Simulation summary

## V8O (P42/mnm)
PBEsol+DMFT at 600 K with a fixed double counting results
magnetic-ion contribution to the states at the poorer edge of the DMFT gap (0 if there is no gap or a wide band sets it): 0.0 %

## Mn2LiSbO6 (R3), double counting: following, kelvin: 600
PBEsol+DMFT at 600 K results
magnetic-ion contribution to the states at the poorer edge of the DMFT gap (0 if there is no gap or a wide band sets it): 48 %

## SrRu2O6 (P-31m), u: 5.0, j: 0.89, double counting: following, kelvin: 600
PBEsol+DMFT at 600 K with U = 5 eV and J = 0.89 eV results
magnetic-ion contribution to the states at the poorer edge of the DMFT gap (0 if there is no gap or a wide band sets it): 54 %

## CoSiF6 (cobalt hexafluorosilicate) (R-3), double counting: following, kelvin: 1200
PBEsol+DMFT at 1200 K results
magnetic-ion contribution to the states at the poorer edge of the DMFT gap (0 if there is no gap or a wide band sets it): 97 %

## Fe2CoRh (Fm-3m), double counting: fixed, kelvin: 600
PBEsol+DMFT at 600 K with a fixed double counting results
magnetic-ion contribution to the states at the poorer edge of the DMFT gap (0 if there is no gap or a wide band sets it): 0.0 %

## FeCoGaGe (F-43m), double counting: fixed, kelvin: 600
PBEsol+DMFT at 600 K with a fixed double counting results
magnetic-ion contribution to the states at the poorer edge of the DMFT gap (0 if there is no gap or a wide band sets it): 0.0 %

## ZnPt2Ni (I4/mmm), double counting: fixed, kelvin: 600
PBEsol+DMFT at 600 K with a fixed double counting results
magnetic-ion contribution to the states at the poorer edge of the DMFT gap (0 if there is no gap or a wide band sets it): 0.0 %

## NiPdH (P4/mmm), double counting: fixed, kelvin: 600
PBEsol+DMFT at 600 K with a fixed double counting results
magnetic-ion contribution to the states at the poorer edge of the DMFT gap (0 if there is no gap or a wide band sets it): 0.0 %